DFT results

HSE06 on r2SCAN+rVV10 geometries gives polar orthorhombic HfO₂ (space group 29) with a cation-site Sn fraction of 6.25% (lattice-matched to the polar phase's (111) plane under -2% biaxial strain, own minimum-energy orientation, cation disorder from a single Hf₃₀Sn₂O₆₄ SQS) (remark: not checked against measurements) a film energy relative to the polar orthorhombic phase (Pca2_1) film of -0.7 meV per formula unit.
r2SCAN+rVV10 predicts that monoclinic (P21/c) ZrO2 with Lu on 6.25% of the cation sites and compensating vacancies on 1.56% of the O sites (clamped to the polar phase's (001) plane at -2% biaxial strain, in its own lowest orientation, one quasi-random Zr30Lu2O63 cell) (remark: not checked against measurements) has a film energy relative to the polar orthorhombic phase (Pca2_1) film of -19.2 meV per formula unit.